Computed values

## Pr$_{17}$Dy$_6$ScO$_{36}$ (P1, No. 1)
DFT (r2SCAN) results
density: 6.59 g/cm³
energy above competing phases: 21 meV/atom

## V$_5$Se$_8$ (C2/m, No. 12)
r2SCAN+rVV10 results
density: 5.69 g/cm³
energy above competing phases: -18 meV/atom
cohesive energy: 4.55 eV/atom
states at Fermi level: 0.06 per eV per atom